With HSE06, we obtain for Ba2Fe3O8Y [P4/mmm] (remark: not the ground state) a DOS near E_F (about ±0.4 eV) of 0.011 states/eV per atom and a largest local magnetic moment (spin contribution) of 4.154 μB. When Ba2Fe3O8Y (P4/mmm) is measured, the ordered moment is 3.8 μB (for Fe, 10 K, neutron diffraction).
Calculations on Pt substituting for Cu (next to 2 Cu and 4 Zn) in Ba2Cu4Zn5 [C2/m] (12.5% Pt) with r²SCAN yield a DOS near E_F (about ±0.4 eV) of 0.435 states/eV per atom.
Calculations on Sn incorporated on the Ti sublattice (Sn_Ti) in MnTe4Ti [P-3m1] (site fraction 1/4) with TASK yield a DOS near E_F (about ±0.4 eV) of 0.399 states/eV per atom, a spin polarization near E_F of 36.43 % and a largest local magnetic moment (spin contribution) of 3.953 μB.
Calculations on Na incorporated on the Si sublattice (Na_Si) in AlB2-type yttrium disilicide (2.78% Na substitution) with HSE06 yield a DOS near E_F (about ±0.4 eV) of 0.446 states/eV per atom.
With BEEF-vdW, we obtain for Ag6Mg5Y [P2/m] a DOS near E_F (about ±0.4 eV) of 0.367 states/eV per atom.
Calculations on L12 NbRh3 with LDA+SOC yield a DOS near E_F (about ±0.4 eV) of 0.636 states/eV per atom.
Calculations on Pt5Se8Te2 [P-3m1] with vdW-DF3-opt2 yield a DOS near E_F (about ±0.4 eV) of 0.319 states/eV per atom.
With SOGGA, we obtain for Ga incorporated on the Sn sublattice (Ga_Sn) in Au2PtSn3 [R-3c] (site fraction 1/12) a DOS near E_F (about ±0.4 eV) of 0.390 states/eV per atom.
Calculations on a neutral N interstitial in AgIn2 [Fm-3m] (24-atom cell) with r²SCAN yield a DOS near E_F (about ±0.4 eV) of 0.357 states/eV per atom.
With r²SCAN, we obtain for AsS3Sc4 [I4/mmm] a DOS near E_F (about ±0.4 eV) of 0.473 states/eV per atom.
With r2SCAN+rVV10, we obtain for Al5W [P6_322] a DOS near E_F (about ±0.4 eV) of 0.180 states/eV per atom.
Calculations on Mg incorporated on the Ge sublattice (Mg_Ge) in A15 GeV3 (site fraction 1/8) with r²SCAN yield a DOS near E_F (about ±0.4 eV) of 1.192 states/eV per atom.
Calculations on a neutral As vacancy defect (Va_As) (next to 6 Hf) in As2C2Hf3V [P3m1] (32-atom simulation cell) with PBEsol yield a DOS near E_F (about ±0.4 eV) of 0.413 states/eV per atom.
With PBEsol, we obtain for a neutral Ni-on-Hf antisite in HfRh4NiZn2 [P4/mmm] (32-atom cell) a DOS near E_F (about ±0.4 eV) of 0.861 states/eV per atom, a spin polarization near E_F of -25.12 %, a net spin magnetisation per cell of 8.693 μB and a largest local magnetic moment (spin contribution) of 0.882 μB.
With HSE06+D3(BJ), we obtain for a neutral Te vacancy defect (v_Te) (site 3 of 5) in Pt4Se5Te5Ti [P3m1] (45-atom simulation cell) a DOS near E_F (about ±0.4 eV) of 0.254 states/eV per atom, a spin polarization near E_F of 11.63 % and a largest local magnetic moment (spin contribution) of 0.085 μB.
Calculations on paramontroseite VO2 [Pnma] with PBEsol+SOC yield a DOS near E_F (about ±0.4 eV) of 0.524 states/eV per atom, a largest local magnetic moment (spin contribution) of 1.021 μB and a maximum magnitude of the site-projected orbital moment of 0.025 μB.
Calculations on FeAg2ZnO4 [P2/m] with r2SCAN+rVV10 yield a DOS near E_F (about ±0.4 eV) of 0.195 states/eV per atom, a spin polarization near E_F of 57.05 % and a largest local magnetic moment (spin contribution) of 3.352 μB.
With HSE06, we obtain for Al incorporated on the Si sublattice (Al_Si) (next to 6 Co, 1 Mo and 6 Si) in Co3MoSi4 [R3] (site fraction 1/16) a DOS near E_F (about ±0.4 eV) of 0.376 states/eV per atom.
Calculations on C substituting for N (next to 1 Hf, 1 Ti and 4 Zr) in Hf2ZrTiN4 [P4mm] (1 in 16) with r²SCAN yield a DOS near E_F (about ±0.4 eV) of 0.342 states/eV per atom.
Calculations on Lu incorporated on the Y sublattice (Lu_Y) (next to 2 Al, 10 Y and 1 Zn) in Al2Y8Zn [P-1] (site fraction 1/24) with r²SCAN yield a DOS near E_F (about ±0.4 eV) of 0.957 states/eV per atom.
With PBEsol, we obtain for Ag substituting for Pd (site 1 of 2) in Sr8Pd5Au [I-4] (10% Ag) a DOS near E_F (about ±0.4 eV) of 0.491 states/eV per atom.
With r²SCAN, we obtain for Si incorporated on the As sublattice (Si_As) (site 1 of 4) in AlAs4In5N2 [P3m1] (site fraction 1/12) a DOS near E_F (about ±0.4 eV) of 0.118 states/eV per atom.
With r²SCAN, we obtain for Ga substituting for Zn (site 2 of 2) in MgRh4Zn2Ge [P4/mmm] (1 in 8) a DOS near E_F (about ±0.4 eV) of 0.279 states/eV per atom.
With HSE06, we obtain for Al17Si36SnSr18 [R3m] a DOS near E_F (about ±0.4 eV) of 0.136 states/eV per atom.